Computed values

corundum-type gallium oxide, Ta replacing Ga (Ta(Ga)), charge state +2
functional: r2SCAN
minimum principal value of the onsite force-constant tensor Φii of the tantalum atom: 30.9 eV/Å²
on-site IFC of Ta (intermediate axis): 36.0 eV/Å²
on-site force constant of Ta along the stiffest direction: 36.0 eV/Å²

silicon, Ta substitutional (Ta(Si)), net charge: -1, number of unpaired electrons: 2
functional: HSE06
remark: from a small supercell, whose images affect the defect strongly
isotropic on-site force constant of Ta: 15.8 eV/Å²